Q: What does DFT-PBEsol give for SnBi₄S₇ [Cm]?
A: The harmonic average of the effective mass of holes over crystal directions is 0.371 m0.

Task: estimate the DFT-r2SCAN result for a neutral Sn vacancy (site 5 of 5) in Sn5Ge9Si2 [Cm] (48-atom cell).
Answer: average outward displacement of the defect's nearest neighbors -0.474 Å and largest displacement magnitude among host-lattice atoms 0.495 Å